{"compound": "In2 O7 Rb2 Sc2", "space_group": "P-31m, no. 162", "method": "r2SCAN", "me* [mₑ]": 0.51}
{"compound": "Na2Sn(CO3)(SO4)", "space_group": "P21/m", "method": "r2SCAN", "volume [Å^3/atom]": 15}
{"compound": "Ir1 Mg2 Mn1 O6", "space_group": "R3, no. 146", "method": "r2SCAN+U", "electron occupation of the 3d subshell per manganese atom": 4.9, "centre of gravity of the occupied Mn 3d states with respect to the Fermi energy [eV]": -4.54, "electron occupation of the 5d subshell per iridium atom": 6.5, "centre of gravity of the occupied Ir 5d states with respect to the Fermi energy [eV]": -4.17, "electron occupation of the 2p subshell per oxygen atom": 5.1, "centre of gravity of the occupied O 2p states with respect to the Fermi energy [eV]": -4.19}
{"compound": "As1 In3 O7", "space_group": "C222_1, no. 20", "method": "HSE06", "computed direct band gap [eV]": 2.79, "computed SOC-corrected band gap [eV]": 2.54}